formula; symmetry; system; theory; result
tetragonal RuAgZn₂; P4/mmm; at the lattice parameters of RuCuZn₂; LDA; lowest optical phonon at the zone centre (negative if imaginary) 147.5 cm⁻¹
Ni₂SiO₄ spinel; -; (110)-plane biaxial strain: -1.6%; Hartree-Fock; lowest optical phonon at the zone centre (negative if imaginary) 163.4 cm⁻¹
hexagonal Ni₃SbSn₂; P6/mmm; -; SevenNet-l3i5 (machine-learned potential); lowest optical phonon at the zone centre (negative if imaginary) -30.91 cm⁻¹
orthorhombic Al₆P₅As; Pmm2; -; r2SCAN; "lowest optical phonon at the zone centre (negative if imaginary) 86.35 cm⁻¹; mean lattice thermal conductivity at 300 K 53.18 W/(m K); mean lattice thermal conductivity at 300 K with a single isotope of each element 53.18 W/(m K)"
triclinic YVS₄; P-1; P = 2 GPa; r2SCAN+D3(BJ); lowest optical phonon at the zone centre (negative if imaginary) 85.46 cm⁻¹
Ba2Cu3S5; Cmmm; +3% biaxial strain in the (001) plane; r2SCAN; lowest optical phonon at the zone centre (negative if imaginary) -51.01 cm⁻¹
Zn2GeO4; I-42m; -; r2SCAN; "lowest optical phonon at the zone centre (negative if imaginary) 139.1 cm⁻¹; mean lattice thermal conductivity at 300 K 16.93 W/(m K); lattice thermal conductivity across the c axis at 300 K 13.67 W/(m K); lattice thermal conductivity along the c axis at 300 K 23.44 W/(m K); mean lattice thermal conductivity at 300 K with a single isotope of each element 17.60 W/(m K)"
orthorhombic KC; Immm; -; r2SCAN; lowest optical phonon at the zone centre (negative if imaginary) 115.9 cm⁻¹
tetragonal La₂ScCu; P4mm; -; PET-OMat-S (machine-learned potential); lowest optical phonon at the zone centre (negative if imaginary) 65.13 cm⁻¹
B11 TiCu; -; (100)-plane biaxial strain: -2.4%; r2SCAN; lowest optical phonon at the zone centre (negative if imaginary) 178.1 cm⁻¹
Heusler GdPd₂In; -; (001)-plane biaxial strain: +2%; HSE06; lowest optical phonon at the zone centre (negative if imaginary) 55.00 cm⁻¹
cubic ZrIrZnIn; F-43m; uniaxial [110] strain of +1%; PET-OMat-S (machine-learned potential); lowest optical phonon at the zone centre (negative if imaginary) 93.99 cm⁻¹